The hydrogen-titanium pair (Hᵢ–Ti_Mg) in MgO (magnesium oxide) (charge -1, spin 1, about C3v symmetry, nucleus: O with 5 Mg at 1.95 to 2.25 Å, 1 H at 2.10 Å and 1 Ti at 2.24 Å, 2.24 Å from the atom with the most spin, mean of 3 alike) was studied in r2SCAN on HSE06 geometries (remark: in a test radical the isotropic part was over 25% off the all-electron value), where its isotropic ¹⁷O hyperfine coupling a equals -1.94 MHz and its axial ¹⁷O hyperfine coupling b (A∥ = a + 2b) equals 1.67 MHz.
Within hybrid DFT (HSE06), Pd on Hf's site in monoclinic HfO2 in P21/c (charge -3, spin 1/2, about C1 symmetry, nucleus: O with 3 Hf at 2.05 to 2.17 Å and 1 Pd at 2.12 Å, 2.12 Å from the atom with the most spin) is found to have an isotropic ¹⁷O hyperfine coupling a of -34.4 MHz, an axial ¹⁷O hyperfine coupling b (A∥ = a + 2b) of -5.89 MHz, a quadrupole coupling eQVzz/h of ¹⁷O of -0.87 MHz, a field-gradient asymmetry η of 0.37, a net spin on the atom (in its Voronoi cell) of 0.035 electrons and a net s spin on the atom (in its PAW sphere) of 0.004 electrons.
The titanium-silicon pair (TiZr–SiZr) in baddeleyite (ZrO₂) (charge +1, spin 1/2, about C1 symmetry, nucleus: O with 3 Zr at 2.12 to 2.24 Å and 1 O at 2.14 Å, with the most spin) was studied in DD-PBE0 on HSE06 geometries (remark: a lower, rearranged state exists), where its isotropic ¹⁷O hyperfine coupling a equals -75.4 MHz, its axial ¹⁷O hyperfine coupling b (A∥ = a + 2b) equals -87.8 MHz, its quadrupole coupling eQVzz/h of ¹⁷O equals -8.08 MHz and its net spin on the atom (in its Voronoi cell) equals 0.548 electrons.
The carbon-beryllium pair (CO–BeGa) in β-Ga₂O₃ in C2/m (charge 0, spin 1/2, on the Ga site with 4 O at a mean 1.84 Å and the O site with 3 Ga at a mean 1.87 Å, about C1 symmetry, nucleus: O with 1 Be at 1.67 Å and 3 Ga at 2.00 to 2.09 Å, 2.8 Å from the atom with the most spin) was studied in PBEsol on HSE06 geometries (remark: this charge is never the stable one), where its isotropic ¹⁷O hyperfine coupling a equals -11.5 MHz, its axial ¹⁷O hyperfine coupling b (A∥ = a + 2b) equals -4.87 MHz, its quadrupole coupling eQVzz/h of ¹⁷O equals -0.59 MHz and its net spin on the atom (in its Voronoi cell) equals 0.030 electrons.
The fluorine-carbon pair (FO–CO) in HfZrO₄ (hafnium zirconium oxide) in Pc (polar orthorhombic phase, Hf and Zr in alternate (001) planes, charge 0, spin 1/2, on the O site with 1 Hf and 2 Zr at a mean 2.11 Å and the O site with 2 Hf and 2 Zr at a mean 2.19 Å, about C1 symmetry, nucleus: O with 2 Zr at 2.13 to 2.25 Å and 2 Hf at 2.15 to 2.25 Å, 2.55 Å from the atom with the most spin) was studied in PBEsol on HSE06 geometries (remark: this charge is never the stable one), where its isotropic ¹⁷O hyperfine coupling a equals -24.2 MHz, its axial ¹⁷O hyperfine coupling b (A∥ = a + 2b) equals -10.0 MHz, its quadrupole coupling eQVzz/h of ¹⁷O equals -1.20 MHz and its net spin on the atom (in its Voronoi cell) equals 0.067 electrons.
N on O's site next to interstitial Li in wurtzite ZnO in P63mc (charge +1, spin 1/2, about Cs symmetry, nucleus: O with 1 Li at 1.92 Å and 4 Zn at 2.02 to 2.08 Å, 3.03 Å from the atom with the most spin, mean of 2 alike) was studied in r2SCAN on HSE06 geometries (remark: in a test radical the isotropic part was over 25% off the all-electron value), where its isotropic ¹⁷O hyperfine coupling a equals -5.99 MHz and its axial ¹⁷O hyperfine coupling b (A∥ = a + 2b) equals -4.05 MHz.
Within DD-PBE0 on HSE06 geometries, the vacancy-nitrogen pair (VAl–NO) in theta-Al₂O₃ in C2/m (charge +3, spin 1/2, on the Al site with 4 O at a mean 1.77 Å and the O site with 3 Al at a mean 1.83 Å, about Cs symmetry, nucleus: O with 1 N at 1.32 Å and 1 Al at 1.89 Å, 1.32 Å from the atom with the most spin, mean of 2 alike) is found to have an isotropic ¹⁷O hyperfine coupling a of -27.0 MHz, an axial ¹⁷O hyperfine coupling b (A∥ = a + 2b) of -32.1 MHz, a quadrupole coupling eQVzz/h of ¹⁷O of -15.0 MHz and a net spin on the atom (in its Voronoi cell) of 0.158 electrons.
Hf on Si's site next to Zr on Si's site in α-quartz SiO2 in P3221 (charge +1, spin 1/2, about C1 symmetry, nucleus: O with 1 Si at 1.62 Å and 1 Zr at 1.90 Å, 2.52 Å from the atom with the most spin) was studied in r2SCAN on HSE06 geometries (remark: in a test radical the isotropic part was over 25% off the all-electron value), where its isotropic ¹⁷O hyperfine coupling a equals -8.04 MHz and its axial ¹⁷O hyperfine coupling b (A∥ = a + 2b) equals -9.15 MHz.
Within r2SCAN on HSE06 geometries, vanadium on the hafnium site in zircon-type HfSiO₄ (charge -1, spin 1, about Cs symmetry, nucleus: O with 1 Si at 1.62 Å, 1 Hf at 2.10 Å and 1 V at 2.28 Å, 2.28 Å from the atom with the most spin) (remark: in a test radical the isotropic part was over 25% off the all-electron value) is found to have an isotropic ¹⁷O hyperfine coupling a of 0.97 MHz and an axial ¹⁷O hyperfine coupling b (A∥ = a + 2b) of 0.77 MHz.